First-principles data

- H-Si(110) with one Si-H bond on each topmost Si atom, recoil ejection of SiH from the surface, kick 50° from the outward normal at a random open azimuth to the group SiH as a whole, which has 3 Si-Si bonds to the surface and whose Si lies 1.22 Å below the highest atom, 1.25 nm² cell at 0 K: r²SCAN (remark: this method missed its lab check on differences between elements' cohesive energies) frozen-fragment dissociation energy for loss of neutral SiH 7.30 eV